Fe2Au5Si (Pbam), on the lattice of Fe2Rh5Si by DFT-HSE06 -> mean density of states in a window of roughly ±0.4 eV centred on EF 0.278 states/eV per atom, spin polarisation near the Fermi level -20.65 %, largest local magnetic moment (spin contribution) 3.067 Bohr magnetons